Computed values

[GGA-PBE] Si₄C₃Ge (P3m1, trigonal): density of states within about 0.2 eV of the Fermi energy = 0.217 states/eV per atom
[GGA-PBE] Pt₃Fe (P4/mmm, tetragonal), (001) in-plane biaxial strain of +3.6%, no out-of-plane cell relaxation: calculated band gap = 0.0 eV
[GGA-PBEsol] CuPt-ordered GaAlAs2 (R3m): calculated band gap = 0.8 eV
[MACE-MPA-0 (machine-learned potential)] CuAl₃ (Pm3̄m, cubic): heat of formation = 0.0 eV per atom